{"compound": "Mo3Sb7", "space_group": "Im-3m", "system": "Sn(Sb) defect (7-fold site), 7.14% Sn", "method": "r²SCAN", "lattice constant a [Å]": 9.626, "mean distance from the doped site to its 7 nearest neighbours [Å]": 2.968, "change in volume per atom [%]": 0.180}
{"compound": "CoNi2Si6", "space_group": "Immm", "method": "r²SCAN", "lattice constant a [Å]": 3.780, "lattice constant b [Å]": 5.334, "lattice constant c [Å]": 11.34, "density [g/cm³]": 5.009, "mean distance to the nearest neighbour [Å]": 2.301, "mean distance from Ni to its 8 nearest neighbours [Å]": 2.320}
{"compound": "Sc2Bi2As3I3", "space_group": "C2/m", "method": "PBE+D3(BJ)", "lattice constant a [Å]": 19.33, "lattice constant b [Å]": 3.986, "lattice constant c [Å]": 7.563, "density [g/cm³]": 6.372, "mean distance to the nearest neighbour [Å]": 2.797, "β of the conventional cell [°]": 95.27}
{"compound": "WSiC2", "space_group": "P3m1", "system": "In(W) defect (site 1 of 2), 1 in 8", "method": "GGA-PBEsol", "lattice constant a [Å]": 3.108, "lattice constant c [Å]": 11.13, "mean distance from the doped site to its 4 nearest neighbours [Å]": 2.224, "change in volume per atom [%]": 1.887}